Simulation summary

Within r2SCAN on HSE06 geometries, Cl on C's site in C (Fd-3m) (charge +2, spin 1/2, about C3v symmetry, nucleus: C with 4 C at 1.48 to 1.55 Å, 1.48 Å from the atom with the most spin, mean of 3 alike) (remark: in a test radical the isotropic part was over 25% off the all-electron value) is found to have an isotropic ¹³C hyperfine coupling a of -20.4 MHz and an axial ¹³C hyperfine coupling b (A∥ = a + 2b) of 0.91 MHz.

Within r2SCAN on HSE06 geometries, the complex formed by O on the C site and a vacant Si site (O(C)–Va(Si)) in 3C-silicon carbide (#216) (3C polytype, charge +1, spin 3/2, about C3v symmetry, nucleus: C with 4 Si at 1.88 to 1.89 Å, 2.91 Å from the atom with the most spin, mean of 3 alike) (remark: a state with opposed spins is lower; not HSE06's ground state; in a test radical the isotropic part was over 25% off the all-electron value) is found to have an isotropic ¹³C hyperfine coupling a of 6.92 MHz and an axial ¹³C hyperfine coupling b (A∥ = a + 2b) of 1.79 MHz.